HSE06 (relaxed in HSE06) predicts that O_i in amorphous InGaZnO4 generated with a cooling rate of 3 K/ps (at a site where it rests at charge 0 as a peroxide ion, with O bonded to Ga at 1.98 Å, In at 2.39 Å, In at 2.48 Å, and O bonded to Zn at 2.09 Å, Zn at 2.12 Å, Ga at 2.13 Å) (remark: a learned potential made the glass; not checked against measurements, and a related check on crystals missed; one site in one model; includes a lasting rearrangement of the glass) has a transition level ε(1-/2-) measured down from the CBM of 1.27 eV, a transition level ε(0/2-) measured from the VBM of 1.90 eV and a transition level ε(1-/2-) measured from the VBM of 1.42 eV.
HISS gives substitutional N on the O site in amorphous In-Ga-O (In:Ga = 1:1) (oxygen site, original nearest neighbors: Ga 1.81 Å, In 2.05 Å, In 2.21 Å) (remark: a learned potential made the glass; not checked against measurements, and a related check on crystals missed; one site in one model) a transition level ε(1+/1-) measured down from the CBM of 1.15 eV and a transition level ε(1+/1-) measured from the VBM of 2.39 eV.